[r2SCAN+D3(BJ)-ATM] AlScGa6O12 in R-3, No. 148: hole effective mass (harmonic mean over directions) = 2.315 m_e, ω_max(Γ) of the simulation cell = 744.6 cm⁻¹, alloy formation enthalpy from the R-3 parent compounds Ga3ScO6 and Ga3AlO6 = -8.836 meV per atom
[HSE06] ordered Mg0.75Zn0.25O in R-3m, No. 166, +1.6% strain along [1-100], no Poisson relaxation: theoretical lowest direct bandgap = 5.079 eV